| formula | symmetry | system | method | remark | result | observed |
|---|---|---|---|---|---|---|
| Nb4Cr2Zn7 | R-3m | - | DFT (PBE) | - | lattice parameter a 4.968 Å; cell parameter along the c axis 26.96 Å | - |
| WMoSSe3 | P3m1 | - | PBE+D3(BJ) | - | formation energy -0.72 eV per atom | - |
| SrRuPt | Imma | - | SevenNet-0 (machine-learned potential) | - | mean atomic volume 19.9 Å³/atom | - |
| Mg3HgSTe3 | Pmm2 | - | B3LYP | - | calculated minimum direct band gap 2.325 eV | - |
| La2CoNi | R3m | 2 GPa | DFT (PBE) | - | lattice parameter a 4.000 Å; cell parameter along the c axis 21.27 Å; theoretical density 6.686 g/cm³; average nearest-neighbor distance 2.643 Å; shortest center-to-vertex distance in the Ni coordination polyhedron 2.309 Å; first-shell Ni bond distance (max.) 2.309 Å | - |
| Re2Se3Te | P3m1 | - | PBE+D3(BJ) | - | theoretical density 9.992 g/cm³; average nearest-neighbor distance 2.548 Å; lattice parameter a 3.315 Å; cell parameter along the c axis 12.87 Å; mean bond length between the Re site and its 6 nearest neighbours 2.572 Å | - |
| GaAl3Sb4 | R3m | (0001) biaxial strain, ε = -0.75% | DFT (PBE) | - | calculated minimum direct band gap 0.537 eV | - |
| HgZnSnSe2S2 | C2 | - | DFT-LDA | doubtful: it includes the strain energy of another functional's geometry | formation energy -0.44 eV per atom | - |
| Zn3P2 | Pn-3m | - | DFT (PBE) | - | formation energy 0.00 eV per atom | Zn3P2 (P42/nmc): formation enthalpy -159.1 kJ/mol (298 K) |
| MgCdZnSe3 | P3m1 | - | DFT (PBE) | - | formation energy -0.84 eV per atom | - |
| B1 strontium monotelluride | - | +1.2% [001] uniaxial strain | SevenNet-0 (machine-learned potential) | - | mean atomic volume 38.4 Å³/atom | - |
| InSbSeTe2 | - | two-dimensional (2D) nanosheet | PBE+D3(BJ) | doubtful | ionization potential (IP) 4.86 eV | - |
| copper thiogallate (CuGaS2) | P-6m2 | - | PBE+D3(BJ) | - | formation energy -0.32 eV per atom | - |
| VHfSiN | R3m | - | PET-MAD-S 1.6 (machine-learned potential) | - | bulk elastic modulus 171 GPa | - |
| Ge2TeSe | Pmc21 | -3.6% [100] uniaxial strain | GW (G0W0@PBE) | - | calculated band-gap energy 0.54 eV | - |
| SrAl6HfO12 | C2 | (001) biaxial strain, ε = -0.75% | SevenNet-l3i5+D3(BJ) (machine-learned potential) | - | strain-induced change in total energy 0.565 meV atom⁻¹; mean in-plane stress σ_∥ (positive = tensile) -1.040 GPa | - |
| Sr2ZrTiO6 | P4/mmm | - | DFT (PBEsol) | - | calculated band-gap energy 2.32 eV | - |
| Mn2FePtNi12 | Pmmm | - | DFT (PBEsol) | - | lattice parameter a 3.516 Å; lattice parameter b 7.068 Å; cell parameter along the c axis 7.082 Å; theoretical density 10.05 g/cm³; average nearest-neighbor distance 2.468 Å | - |
| AuBi8Sb | C222 | cell parameters taken from AuSn8Sb | DFT (PBE) | - | average nearest-neighbor distance 2.976 Å; mean bond length between the Bi site and its 6 nearest neighbours 3.182 Å | - |
| ScVPSb | P63mc | 10 GPa | SCAN | doubtful | average DOS within approximately ±0.2 eV of the Fermi level 0.245 states/eV per atom | - |
| Hf3TiO8 | I-42m | - | RPBE | - | calculated minimum direct band gap 3.597 eV | - |
| LaPd2Ge2 | I4/mmm | - | r2SCAN meta-GGA | - | average DOS within approximately ±0.2 eV of the Fermi level 0.517 states/eV per atom | - |
| Ag2FBr | Amm2 | 8 GPa | DFT (PBE) | - | average DOS within approximately ±0.2 eV of the Fermi level 0.040 states/eV per atom | - |
| RuNiBr6 | - | sheet | DFT (PBEsol) | doubtful | highest spin moment of any atom 0.913 μ_B | - |
| HfTi2TaSi4 | Pmmm | 16 GPa | r2SCAN meta-GGA | - | mean atomic volume 14.1 Å³/atom | - |
| wurtzite GaN | P63mc | - | PBE+D3(BJ) | - | static relative permittivity 10.5 | static permittivity 9 (300 K) |
| hafnium zirconate (HfZrO4) | Pc | - | PET-OMAD-S (machine-learned potential) | without LO-TO splitting | highest-frequency Γ mode without LO–TO splitting 707 cm-1 | - |
| Ti2SnO6 | C222 | - | r2SCAN meta-GGA | - | formation energy -2.61 eV per atom | - |
| calcite-type vanadium(III) borate | R-3c | AFM, alternating (0001) planes | vdW-DF-C09 | - | highest spin moment of any atom 1.745 μ_B; ΔE with respect to the FM-initialized state 158.4 meV per V atom | - |
| Cd2SSe | Cm | - | DFT (PBE) | - | mean atomic volume 27.7 Å³/atom | - |
| BeAl2CSi | P3m1 | at 3 GPa | r2SCAN meta-GGA | - | calculated band-gap energy 0.00 eV | - |
| W3MoS4Se4 | Pmm2 | at 1 GPa | GFN1-xTB (tight binding) | doubtful: it relaxed to a cell whose proportions differ from the given one's by over 8% | calculated minimum direct band gap 0.906 eV | - |